r²SCAN+D3(BJ)-ATM run on Sr2PdZn (R3m), neutral Zn interstitial, 28-atom cell finished: density of states within about 0.4 eV of the Fermi level = 0.611 states/eV per atom
OFR2 run on MoRh6Ga (P4/mmm, no. 123) finished: density of states within about 0.4 eV of the Fermi level = 0.719 states/eV per atom
N12 run on Na4UO5 (I4/m, no. 87), (001) surface plane, 9.2-Å-thick slab finished: ionization potential = 3.92 eV
DFT (r2SCAN) run on Sc2InN (Cmcm, no. 63), neutral scandium monovacancy (V_Sc) (4-fold site), vs. pure elements, 32 atoms/cell finished: formation energy = 3.14 eV
hybrid DFT (HSE06) run on FePdNi3 (P-1, no. 2), (100) surface plane, 8.2-Å-thick slab finished: density of states within about 0.2 eV of the Fermi level = 0.253 states/eV per atom, spin polarisation near the Fermi level = -5.01 %, largest spin moment on one atom = 3.484 μB
rSCAN run on KNa2H3Cl6 (C2/m) (remark: doubtful: it includes the strain energy of another functional's geometry) finished: energy of mixing from KHCl2 and NaHCl2 in the R-3m structure = 4.077 meV/atom
DFT (LDA) run on YNbIr2Sb2 (Pmn21, no. 31) finished: hole mass (harmonic mean over directions) = 0.525 m_e
r²SCAN+rVV10 run on Zr2TiGeO8 (P2), Al substituting for Ge, 1 in 4 finished: substitution energy = -1.50 eV
DFT-PBEsol run on BaInTeO6 (P312, no. 149) finished: elastic constant C33 = 81.93 GPa, elastic constant C44 = 31.04 GPa, Poisson's ratio (Hill average) = 0.327, longitudinal speed of sound in a polycrystal = 4.671 km/s, transverse speed of sound in a polycrystal = 2.371 km/s, elastic Debye temperature = 313.0 K
hybrid DFT (HSE06) run on Ca2AuGe2 (C2/m) finished: calculated band gap = 0.00 eV
optB88-vdW run on ordered Hf0.5Zr0.5IrW (Imm2, no. 44) finished: volume = 17.6 Å³ per atom
hybrid DFT (HSE06) run on Ta5WMo6 (Immm, no. 71), (001) surface plane, 13.5-Å-thick slab finished: work function = 4.64 eV
TM run on Ag2SbTe2Se (Cmc21, no. 36), (110) surface plane, 12.4-Å-thick slab finished: density of states within about 0.2 eV of the Fermi level = 0.465 states/eV per atom
DFT (r2SCAN) run on ordered PbS0.5Se0.375Te0.125 (P-1, no. 2), neutral tellurium on the sulfur site (Te_S) (site 1 of 2), vs. pure elements, 32 atoms/cell finished: formation energy = 0.60 eV
DFT (r2SCAN) run on NaSr4B3N6 (Im-3m, no. 229), neutral native strontium interstitial (Sr_i), vs. pure elements, 28 atoms/cell (remark: doubtful) finished: formation energy = 5.91 eV
DFT (r2SCAN) run on Zr4AuAg (P4/mmm), (110) surface, 6.9 Å film finished: mean distance to the nearest neighbour = 2.916 Å, distance between the film's outermost nuclei = 4.636 Å, shortest distance between two atoms = 2.897 Å
PET-MAD-S 1.6 (machine-learned potential) run on Hf2B3 (Cmcm, no. 63), (100) surface plane, 6.9-Å-thick slab finished: surface energy = 3.67 J/m²
DFT-PBEsol run on Ga3N2P (P3m1, no. 156), silicon-for-gallium substitution (Si_Ga) (next to 1 N), substitution level 1/12 finished: substitution energy = -0.25 eV
DFT (r2SCAN) run on Cd5STeSe3 (Pm) finished: hole mass (harmonic mean over directions) = 0.288 m_e, energy of mixing from Cd5STe4 and Cd5SSe4 in the Cm structure = 6.615 meV/atom
mBEEF run on potassium azide (R-3m, no. 166), (11-20) surface plane, 10.3-Å-thick slab (remark: doubtful: it includes the strain energy of another functional's geometry) finished: surface energy = 0.21 J/m²
DFT-PBEsol run on BaNi4O8 (R-3m, no. 166), cobalt-for-nickel substitution (Co_Ni) (site 1 of 2), 25% Co substitution finished: lattice constant a = 5.620 Å, lattice constant c = 18.42 Å, mean distance from the doped site to its 6 nearest neighbours = 1.871 Å, change in volume per atom = -2.045 %
DFT (r2SCAN) run on Sc4P3Te (P63/mmc), S substituting for P (site 1 of 2), 1 in 18 finished: substitution energy = -1.11 eV
DFT-PBEsol run on In3SbTe2 (C2/m) finished: density of states within about 0.4 eV of the Fermi level = 0.307 states/eV per atom
hybrid DFT (HSE06) run on ordered Cs0.2Rb0.8I (R-3m, no. 166), (11-20) surface plane, 7.8-Å-thick slab finished: surface energy = 0.16 J/m²